According to MACE-MPA-0 (machine-learned potential), Sr2Li2CoO2S2 in I4/mmm (-0.75% uniaxial strain along [001]) (remark: doubtful: it relaxed to a cell whose proportions differ from the given one's by over 8%) has a lowest optical phonon at the zone centre (negative if imaginary) of 78.92 cm⁻¹.